Simulation summary

Within r2SCAN meta-GGA, the V₄N₃(100) surface in I4/mmm (10.1 Å film) is found to have a density of states within about 0.2 eV of the Fermi level of 0.663 states/eV per atom.

Within MGGAC, a (110) film of Ti₃V (about 11 Å thick, with Ta for the outermost Ti) is found to have a density of states within about 0.2 eV of the Fermi level of 1.510 states/eV per atom.

the AgAl(110) surface in P4/mmm (10.1 Å film) was studied in DFT-LDA (remark: doubtful), where its density of states within about 0.2 eV of the Fermi level equals 0.389 states/eV per atom.

the LaRhPdSi₂(100) surface in I4̄m2 (8.3 Å film) was studied in r²SCAN+SOC, where its density of states within about 0.2 eV of the Fermi level equals 0.462 states/eV per atom.

Within r²SCAN+rVV10, the CrMoCN(112̄0) surface in P3̄m1 (4.1 Å film) is found to have a density of states within about 0.2 eV of the Fermi level of 0.719 states/eV per atom.

Within DFT (PBEsol), the Fe₂P(100) surface in Pnma (11.0 Å film) is found to have a density of states within about 0.2 eV of the Fermi level of 0.976 states/eV per atom, a spin polarisation near the Fermi level of -29.60 % and a largest spin moment on one atom of 2.299 μB.

the Ti₄NiGaN₂(112̄0) surface in P6̄m2 (7.4 Å film) was studied in DFT (PBEsol), where its density of states within about 0.2 eV of the Fermi level equals 0.700 states/eV per atom.

Ta₂Nb₂Ru in I4/mmm was studied in r²SCAN+rVV10, where its density of states within about 0.2 eV of the Fermi level equals 0.567 states/eV per atom.

Within DFT (PBEsol), LaRhAgGa₂ in P4/nmm is found to have a density of states within about 0.2 eV of the Fermi level of 0.567 states/eV per atom.

Within WC, Cr₃Rh₄ in C2/m is found to have a density of states within about 0.2 eV of the Fermi level of 1.161 states/eV per atom.

Within mBEEF, a (100) film of SrCuZnGe₂ (about 9 Å thick (on the ordered crystal's own axes)) is found to have a density of states within about 0.2 eV of the Fermi level of 0.463 states/eV per atom.

Within DFT (PBEsol), the Ca₂In(010) surface in Pnma (8.0 Å film) is found to have a density of states within about 0.2 eV of the Fermi level of 1.001 states/eV per atom.

Within HSEsol, the La₈Al₂Ge(100) surface in C2/m (8.8 Å film) is found to have a density of states within about 0.2 eV of the Fermi level of 0.785 states/eV per atom.

The (11-20) surface of BaPdSbO6 in P312 (10.5 Å film) was studied in DFT (PBEsol), where its density of states within about 0.2 eV of the Fermi level equals 0.890 states/eV per atom.

Within DFT (PBEsol), the FeCo₄Ni(112̄0) surface in P3m1 (3.7 Å film) is found to have a density of states within about 0.2 eV of the Fermi level of 1.346 states/eV per atom and a largest spin moment on one atom of 2.909 μB.

SrScSb in P4/nmm was studied in r2SCAN meta-GGA, where its density of states within about 0.2 eV of the Fermi level equals 0.944 states/eV per atom.

Within HSE06 hybrid DFT, the Nb₃V₄Sn₂(112̄0) surface in P3̄m1 (4.5 Å film) is found to have a density of states within about 0.2 eV of the Fermi level of 0.732 states/eV per atom.

the MnGaSi(001) surface in I4/mmm (9.2 Å film) was studied in r2SCAN meta-GGA, where its density of states within about 0.2 eV of the Fermi level equals 0.413 states/eV per atom.

the ordered W₀.₇₅Mo₀.₂₅(100) surface in P4/nmm (9.4 Å film) was studied in r²SCAN+SOC, where its density of states within about 0.2 eV of the Fermi level equals 0.993 states/eV per atom.

The (010) surface of ScTeSe in Cmcm (7.2 Å film) was studied in r2SCAN meta-GGA, where its density of states within about 0.2 eV of the Fermi level equals 1.568 states/eV per atom.

A (100) film of CaPd₂InGa (about 9 Å thick (on the ordered crystal's own axes)) was studied in DFT (PBEsol), where its density of states within about 0.2 eV of the Fermi level equals 0.499 states/eV per atom.

the V₉Mo₂(110) surface in C2/m (7.9 Å film) was studied in DFT (PBEsol), where its density of states within about 0.2 eV of the Fermi level equals 1.302 states/eV per atom.

A (10-11) film of MgZr₂ (about 14 Å thick, with Cd for the outermost Mg) was studied in TM, where its density of states within about 0.2 eV of the Fermi level equals 0.909 states/eV per atom.

Within DFT (PBEsol), the (110) surface of Heusler ScPd2Sn in Fm-3m (11.5 Å film) is found to have a density of states within about 0.2 eV of the Fermi level of 0.473 states/eV per atom.

Within optB88-vdW, the (11-20) surface of SrPd2In in P63/mmc (9.2 Å film) (remark: doubtful) is found to have a density of states within about 0.2 eV of the Fermi level of 0.407 states/eV per atom.

Within r2SCAN meta-GGA, the Y₃Ni₂CuAl₃(101̄0) surface in P6̄2m (18.1 Å film) is found to have a density of states within about 0.2 eV of the Fermi level of 0.693 states/eV per atom.

the TiPd₂Zn₃(110) surface in P4mm (9.0 Å film) was studied in DFT-LDA (remark: doubtful), where its density of states within about 0.2 eV of the Fermi level equals 0.733 states/eV per atom.

Within r2SCAN meta-GGA, the Hf₃Zr₃AuSb₂(101̄0) surface in P6̄2m (13.3 Å film) is found to have a density of states within about 0.2 eV of the Fermi level of 0.963 states/eV per atom.

Within r2SCAN meta-GGA, Hf₆GaSb₂ in P6̄2m is found to have a density of states within about 0.2 eV of the Fermi level of 0.307 states/eV per atom.

Mg₄Pd₅Bi in P4/mmm was studied in TM, where its density of states within about 0.2 eV of the Fermi level equals 0.381 states/eV per atom.

the Mg₄Pt₅Cu(110) surface in P4/mmm (8.3 Å film) was studied in HSE06 hybrid DFT (remark: doubtful), where its density of states within about 0.2 eV of the Fermi level equals 0.253 states/eV per atom.

the Mn₄AlSnC₂(112̄0) surface in P6̄m2 (5.9 Å film) was studied in HSE06 hybrid DFT (remark: not the ground state), where its density of states within about 0.2 eV of the Fermi level equals 0.293 states/eV per atom, its spin polarisation near the Fermi level equals -10.49 % and its largest spin moment on one atom equals 3.269 μB.